| Compound | Case | Functional | Remark | Result |
|---|---|---|---|---|
| W(110)/monoclinic HfO2(010)/W(110) with an excess of 5.6 O atoms nm⁻² | Hf atom (bonded to 8 O at 2.01 to 2.36 Å; bonded to the added O; 3.1 Å into the monoclinic HfO2(010) from the electrode's outer plane) at interstitial O (1.3 Å outside the electrode's outer plane) in a stack | LAK ΔSCF on r2SCAN geometries | atoms' shifts narrowly missed their lab check; one small model of the interface; a final state screened by an electron from the metal, up to 1 eV under the poorly screened one; the oxide's binding energies are probably too high | Hf 4f chemical shift with respect to HfF4 vapour (solid's binding energy from the Fermi level, vapour's from the vacuum level) -8.22 eV |
| amorphous HfO2 sandwiched between TaN(001) electrodes with 4.8 additional O atoms/nm² | Hf atom (bonded to 6 O at 2.06 to 2.36 Å and 1 N at 2.51 Å; 2.6 Å from the defect's centre; 2.9 Å into the amorphous HfO2 from the electrode's outer plane) at H on O's site (1.9 Å into the amorphous HfO2 from the electrode's outer plane) in a stack | r2SCAN ΔSCF | atoms' shifts narrowly missed their lab check; one small model of the interface; the stack has a lower, rebuilt form; includes a wider rearrangement of the stack; atoms move off their sites; the oxide's binding energies are probably too high | Hf 4f chemical shift with respect to HfF4 vapour (solid's binding energy from the Fermi level, vapour's from the vacuum level) -8.13 eV |
| Ti3AlC(001)/m-HfO2(001)/Ti3AlC(001) stack | Hf atom (bonded to 5 O at 2.07 to 2.72 Å and 1 C at 2.20 Å; bonded to the added C; 2.7 Å into the monoclinic HfO2(001) from the electrode's outer plane) at C on O's site (1.5 Å outside the electrode's outer plane) in a stack | PBEsol ΔSCF on r2SCAN geometries | atoms' shifts narrowly missed their lab check; one small model of the interface; atoms move off their sites; the stack's own moments are left out; a final state screened by an electron from the metal, up to 1 eV under the poorly screened one; the oxide's binding energies are probably too high | Hf 4f chemical shift with respect to HfF4 vapour (solid's binding energy from the Fermi level, vapour's from the vacuum level) -9.04 eV |
| HfO2/SiO2 on strained Si0.75Ge0.25(001) with the in-plane lattice constant of Si | mean line of the regular Hf atoms inside the amorphous HfO2 in a stack | HSE06 ΔSCF | one small model of the interface; the alloy is an ordered stand-in | solid-minus-gas difference in hafnium 4f binding energy, taken from the top of the Si0.75Ge0.25 valence band for the solid and from the vacuum level for HfF4 gas -8.04 eV |